First-principles data

Calculations on Sc8MgNi2 in C2/m, No. 12 with DFT (r2SCAN) yield a formation enthalpy of -0.2 eV atom⁻¹.
With DFT (r2SCAN), we obtain for LaPt4Zn in F-43m, No. 216 a formation enthalpy of -0.8 eV atom⁻¹.
Calculations on K2PtH2F8 in P21/c with DFT (r2SCAN) yield a formation enthalpy of -2.2 eV atom⁻¹.
With DFT (r2SCAN), we obtain for Ho5Tc2O12 in C2/m a formation enthalpy of -3.2 eV atom⁻¹.
With r²SCAN+rVV10, we obtain for Nd[B(OH)4](SO4)·2H2O in P21/m, No. 11 a formation enthalpy of -1.7 eV atom⁻¹.
Calculations on Rb3Cd2O4 in C2/m, No. 12 with DFT (r2SCAN) yield a formation enthalpy of -1.1 eV atom⁻¹.
Calculations on Nb2MoMn in Fm-3m, No. 225 with DFT (r2SCAN) yield a formation enthalpy of 0.0 eV atom⁻¹.
With r²SCAN+rVV10, we obtain for Hg2TaBr5 in I4mm, No. 107 a formation enthalpy of -0.7 eV atom⁻¹.